DFT results

Task: estimate the r2SCAN meta-GGA result for Zr₂Mn₃Ir [R3̄m, no. 166].
Answer: average Bader volume of Zr 14.8 Å3, average Bader volume of Mn 14.7 Å3 and average Bader volume of Ir 24.2 Å3

Task: estimate the r2SCAN meta-GGA result for Y2Ag2In [P4/mbm].
Answer: Y 4d partial density of states at the Fermi level per eV per Y atom 1.18, Ag 4d partial density of states at the Fermi level per eV per Ag atom 0.059, In 5s partial density of states at the Fermi level per eV per In atom 0.026 and In 5p partial density of states at the Fermi level per eV per In atom 0.53

Q: What does r2SCAN+rVV10 give for C15H12N2O [P-1]?
A: The Vzz at the O nucleus is 17.1 ×10²¹ V/m², the EFG asymmetry parameter η at the O site is 0.63, the O NQCC (absolute value) is 10.6 MHz and the highest-frequency O NQR line is 2.97 MHz.

Task: estimate the r2SCAN shifted to the HSE06 gap result for CeTiO₄ [P2/c, no. 13].
Answer: RI at 589 nm (28° from the c axis) 2.46, nb(589 nm) 2.48 and index of refraction at 589 nm along a principal axis tilted 36° from a 2.61

Task: estimate the r2SCAN meta-GGA result for CaIrGe [Pnma].
Answer: CIE L* 73, CIELAB red-green coordinate a* 0.00, CIE b* 8 and chroma in the CIE L*a*b* colour space 8

Task: estimate the r2SCAN meta-GGA result for Sc₅Bi₂As [Pnma, no. 62].
Answer: Sc–As nearest-neighbor distance 2.67 Å and Sc–Bi nearest-neighbor distance 2.98 Å

Task: estimate the r2SCAN+rVV10 result for Y₂CuTe₄ [Fd3̄m, no. 227] (remark: metallic, and in good metals electrons carry most of the heat).
Answer: bulk-to-shear modulus ratio 3.47, longitudinal wave velocity 3.54 km/s, transverse sound velocity 1.62 km/s, average speed of sound 1.82 km/s, θ_Debye 171 K and κL,min 0.38 W/m-K

Q: What does r2SCAN meta-GGA give for Fe₃Ni [I4/mmm, no. 139]?
A: The imaginary part of the dielectric constant due to interband transitions at 3 eV is 13 and the imaginary part of the dielectric constant due to interband transitions at 5 eV is 6.1.

Q: What does r2SCAN+U give for Fe2(HPO3)F2 [Pnma]?
A: The formation energy relative to the convex hull is 0.0 meV/atom and the theoretical density is 3.76 g/cm3.

Task: estimate the r2SCAN+rVV10 shifted to the HSE06 gap result for Tl₃La₂PuS₆ [C2/m, no. 12].
Answer: refractive index approximately perpendicular to (001) at a wavelength of 589 nm 2.48, refractive index at 589 nm for light polarized at 5° to b 2.52 and index of refraction at 589 nm along a principal axis tilted 7° from a 2.53

Task: estimate the r2SCAN + SOC result for Ag2InGaS4 [I-4].
Answer: spin splitting of the valence band 4 meV, k-linear spin-splitting coefficient of the valence band 0.10 eV Å and conduction band spin-splitting energy 0.00 meV

Task: estimate the r2SCAN meta-GGA result for CrMnFe₆ [R3̄m, no. 166].
Answer: average volume per atom 12.1 Å3/atom

Task: estimate the r2SCAN meta-GGA result for Pd₂CuAu₄ [C2/m, no. 12].
Answer: elastic stiffness constant C46 4.5 GPa

Task: estimate the HSE06 hybrid DFT result for CdGaIO₆ [P3̄1c, no. 163].
Answer: calculated direct band gap 3.51 eV, calculated Eg (with SOC) 3.43 eV and calculated smallest same-k valence-to-conduction gap with SOC 3.52 eV

Task: estimate the HSE06 hybrid DFT result for Ba₃V(BO₃)₃ [R3̄, no. 148].
Answer: magnitude of the largest V magnetic moment within atomic spheres 1.62 Bohr magnetons

Q: What does r2SCAN+rVV10 give for Ba₂(CN₂)ICl [Cm, no. 8]?
A: The electron effective mass me* along the b direction is 0.42 m₀, the me* at 5° from the ab-plane normal is 0.45 m₀ and the electron effective mass at 5° from the a axis is 0.81 m₀.